Calculated properties

Task: estimate the learned potential, on a structure that it relaxed and DFT didn't result for the (131) facet of thulium zirconium nickel arsenide (TmZrNi₈As₄) [Cmmm, #65].
Answer: nitrogen adsorption energy predicted by a machine-learning interatomic potential on a structure optimised by the potential rather than by DFT -0.30 eV

Q: What does learned potential, on a structure that it relaxed and DFT didn't give for the (110) facet of Au₂AsP₂ [C2/m, #12]?
A: The nitrogen adsorption energy predicted by a machine-learning interatomic potential on a structure optimised by the potential rather than by DFT is 0.95 eV.

Q: What does learned potential, on a structure that it relaxed and DFT didn't give for the (121) facet of lanthanum molybdenum oxide (LaMoO₃) [Pnma, #62] (slab: large)?
A: The nitrogen adsorption energy predicted by a machine-learning interatomic potential on a structure optimised by the potential rather than by DFT is -2.13 eV, the oxygen adsorption energy predicted by a machine-learning interatomic potential on a structure optimised by the potential rather than by DFT is -2.25 eV and the E_ads(N) − E_ads(O) from an MLIP (MLIP-relaxed structure, no DFT relaxation) is 0.13 eV.

Q: What does learned potential, on a structure that it relaxed and DFT didn't give for the (110) facet of manganese silicide (Mn₅Si₂) [P4₁2₁2, #92] (slab: large)?
A: The nitrogen adsorption energy predicted by a machine-learning interatomic potential on a structure optimised by the potential rather than by DFT is -0.85 eV, the oxygen adsorption energy predicted by a machine-learning interatomic potential on a structure optimised by the potential rather than by DFT is -1.36 eV and the E_ads(N) − E_ads(O) from an MLIP (MLIP-relaxed structure, no DFT relaxation) is 0.514 eV.